Computed values

Crystal & Space group & System & Functional & Remark & Surface energy σ [J/m^2] \\
\hline
(111) CuRu3 surface & Pm-3m & 8.6 Å thick & DFT-PBE & doubtful: it includes the strain energy of another functional's geometry & 1.75 \\